CuBSe2 (Pna2_1) / r2SCAN + spin-orbit coupling / spin-orbit splitting energy Δ0 of the valence band 0.17 eV / VB spin splitting 0.00 meV / spin-splitting parameter α of the valence band 0.13 eV Å / conduction-band spin splitting 0.00 meV